crystal, symmetry, theory, result
Ce(SH)2Br, "P21/m, no. 11", r²SCAN shifted to the HSE06 gap, "RI at 589 nm (almost normal to the bc plane) 1.98; n (E ∥ c, λ = 589 nm) 1.99; refractive index at 589 nm for light polarized at 3° to b 2.01"
CaYZn2, "P4/mmm, no. 123", DFT (r2SCAN), absorption cross section per unit volume of a small sphere in water from 400 to 700 nm 20 μm²/μm³; absorption cross section per unit volume of a small sphere in water from 700 to 1350 nm 9.3 μm²/μm³
NbMnCo2, "Fm-3m, no. 225", DFT (r2SCAN), per-atom electron population of the occupied Nb(4d) states 4.5; occupied Nb 4d band center relative to the Fermi level -2.79 eV; per-atom electron population of the occupied Mn(3d) states 5.6; occupied Mn 3d band center relative to the Fermi level -2.63 eV; per-atom electron population of the occupied Co(3d) states 7.8; occupied Co 3d band center relative to the Fermi level -2.35 eV
YPd2Zn9, I41/amd, DFT (r2SCAN), per-atom electron population of the occupied Y(4d) states 2.7; occupied Y 4d band center relative to the Fermi level -2.07 eV; per-atom electron population of the occupied Pd(4d) states 9.6; occupied Pd 4d band center relative to the Fermi level -3.38 eV; per-atom electron population of the occupied Zn(3d) states 10; occupied Zn 3d band center relative to the Fermi level -7.49 eV
MgRh6In5, "Cmmm, no. 65", DFT (r2SCAN), average imaginary part of the interband relative permittivity (800–2500 nm) 22
Sr2Ir3As4, "Fmmm, no. 69", DFT (r2SCAN), "perceptual lightness L* 72; CIELAB red-green coordinate a* 0.00; CIELAB b* (+ yellow, − blue) -3; C*ab 3"
MgHf4In5, P4/mmm, DFT (r2SCAN), N_5d(EF) of Hf in states/(eV·Hf atom) 0.78; N_5s(EF) of In in states/(eV·In atom) 0.031; N_5p(EF) of In in states/(eV·In atom) 0.20
BaCa3Si10O6N12, P1, DFT (r2SCAN), elastic modulus c24 12.4 GPa; elastic modulus c25 -4.3 GPa; elastic modulus c26 8.7 GPa; elastic modulus c34 3.3 GPa; elastic modulus c35 -7.1 GPa; elastic modulus c36 5.4 GPa